Formula	Space group	Case	Method	Remark	Result
CuMg30VO32	Pmmm	-	r²SCAN+U shifted to the HSE06 gap	-	theoretical onset above band gap 0.01 eV; onset of direct absorption at 10 per μm 3.23 eV; direct absorption at 589 nm 0.00 per μm; efficiency of an ideal solar cell 0.5 μm thick by direct absorption 3.5 %
Sb1 Se2	R-3m	-	r²SCAN+rVV10	-	volume 26.7 Å³ per atom
Cd1 Li4 S7 Sn2	Cc	119Sn nuclear gamma resonance (NGR) spectrum	r2SCAN	-	mean isomer shift against CaSnO3 or SnO2 1.30 mm/s
Cu6AuGe2	P-62m	-	r2SCAN	-	interband ε2 (3 eV) 9.6; interband ε2 (5 eV) 7.3
Ca1 Ni1 Sb1	Pnma	-	r2SCAN	-	reflectance (450 nm) 37 %; reflectance (550 nm) 42 %; reflectance (633 nm) 33 %; reflectance (650 nm) 32 %
Y3ScGa2	Ibam	-	r2SCAN	-	elastic constant (C44) 38.7 GPa; elastic constant (C55) 21.5 GPa; elastic constant (C66) 38.9 GPa
C₁₂H₁₂BF₂N₃O	P-1	-	r²SCAN+rVV10	-	quadrupole coupling size (O) 7.61 MHz; highest NQR line (O) 2.24 MHz
Dy1 La1 Rb2 S4	P2/m	-	HSE06	4f levels left out	theoretical band gap 3.28 eV
Ga10 La2 Ni1	I4/mmm	-	r2SCAN	-	states at the Fermi level per eV per atom of its element (La 5d) 0.23; states at the Fermi level per eV per atom of its element (La 4f) 0.11; states at the Fermi level per eV per atom of its element (Ni 3d) 0.29; states at the Fermi level per eV per atom of its element (Ga 4s) 0.052; states at the Fermi level per eV per atom of its element (Ga 4p) 0.14
Ag1 Cr3 O8	C2/m	-	r²SCAN+U shifted to the HSE06 gap	-	theoretical onset above band gap 0.04 eV; onset of direct absorption at 10 per μm 2.63 eV; direct absorption at 589 nm 0.00 per μm; efficiency of an ideal solar cell 0.5 μm thick by direct absorption 13.7 %
Ca3 Sc3 Te8 Y1	R-3m	-	r²SCAN+rVV10	-	electrons per atom (filled shells, Y 4d) 2.0; electrons per atom (filled shells, Sc 3d) 1.8; band centre from the Fermi level (filled shells, Sc 3d) -3.04 eV; electrons per atom (filled shells, Te 5s) 1.8; band centre from the Fermi level (filled shells, Te 5s) -12.12 eV; electrons per atom (filled shells, Te 5p) 4.9
Ag2 Au1 Mg4 Pd1	R-3m	-	r2SCAN	-	interband ε2 (3 eV) 4.8; interband ε2 (5 eV) 4.0
C₁₁H₁₅N₃OS	P-1	-	r²SCAN+rVV10	-	hole mass (at 7° from a) 2.5 m_e; hole mass (at 8° from the normal to the ac plane) 14 m_e; hole mass (at 2° from the normal to the ab plane) 24 m_e
LaRhZn2	Cmcm	-	r2SCAN	-	field gradient Vzz (Zn) 2.70 ×10²¹ V/m²; field gradient's asymmetry (Zn) 0.36; quadrupole coupling size (Zn) 7.98 MHz; highest NQR line (Zn) 2.33 MHz
Ir3 La6 O1	Cmc2₁	-	r2SCAN	metallic, and in good metals electrons carry most of the heat	electronic thermal conductivity by Wiedemann Franz at 300 K 3.1 W/(m K); bulk over shear modulus 4.74; longitudinal sound speed 3.13 km/s; transverse sound speed 1.27 km/s; mean sound speed 1.44 km/s; Debye temperature 141 K; minimum lattice thermal conductivity 0.34 W/(m K)
Br6 S2 Sn5	C2/m	-	r²SCAN+rVV10 shifted to the HSE06 gap	-	refractive index at long wavelengths 2.61; electronic permittivity 6.80; refractive index at 589 nm 2.88; birefringence at long wavelengths 0.114; birefringence at 589 nm 0.162; onset of direct absorption at 1 per μm 2.50 eV
KAg3F4	Pm-3n	-	r²SCAN + spin-orbit coupling	-	valence spin splitting 0.00 meV; valence spin splitting coefficient α 0.00 eV Å; conduction spin splitting 0.00 meV; conduction spin splitting coefficient α 0.00 eV Å
Ge1 Rh1 Ru1 V1	I-4m2	-	r2SCAN	-	electrons per atom (filled shells, Ge 4s) 1.3; band centre from the Fermi level (filled shells, Ge 4s) -10.09 eV; electrons per atom (filled shells, Ge 4p) 2.9; band centre from the Fermi level (filled shells, Ge 4p) -4.66 eV
NaBeGaCl4	P21/m	-	r2SCAN	-	energy above hull 73 meV/atom; cohesive energy 3.36 eV/atom; density 2.43 g/cm³
In2 La1 Ni2	C2/m	-	r2SCAN	-	absorption of a small sphere in water (400 to 700 nm) 17 μm²/μm³; absorption of a small sphere in water (700 to 1350 nm) 6.5 μm²/μm³
β′-Mg₉Si₅	-	-	r2SCAN	-	mean Bader basin volume (Mg) 6.9 Å³; mean Bader basin volume (Si) 41.9 Å³
Au2 Ca3 Zn4	C2/m	-	r2SCAN	-	shear modulus 19.6 GPa; Young's modulus 52.3 GPa; Poisson ratio 0.34; density 6.58 g/cm³; hydrostatic bulk modulus 46.6 GPa; universal anisotropy index 0.81
Bi1 Ca2 Sb1 Zn1	Pmmn	-	r²SCAN+rVV10	-	nearest neighbours (Zn–Sb) 2.59 Å; nearest neighbours (Zn–Bi) 2.72 Å; nearest neighbours (Ca–Sb) 3.17 Å
Co6 O11 Sr1	P6₃/mmc	-	r²SCAN+U	-	mean Bader basin volume (Sr) 15.3 Å³; mean Bader basin volume (Co) 7.3 Å³; mean Bader basin volume (O) 10.3 Å³